Computed values

CsRbO (F4̄3m, #216)
functional: r2SCAN, for its lowest face
surface formation energy per unit area: 0.17 J m⁻²

D024 TiNi₃
functional: r2SCAN, for its lowest face
surface formation energy per unit area: 2.43 J m⁻²
work function: 4.98 eV